Calculated properties

1. VCoO4 (space group C2/m, no. 12): r2SCAN+U elastic constant (C11) 365 GPa, elastic constant (C12) 103 GPa, elastic constant (C13) 105 GPa, elastic constant (C22) 443 GPa, elastic constant (C23) 86.1 GPa, elastic constant (C33) 293 GPa
2. ScSb2 (space group Pnma, no. 62): DFT-r2SCAN reflectance (450 nm) 57 %, reflectance (550 nm) 57 %, reflectance (633 nm) 54 %, reflectance (650 nm) 54 %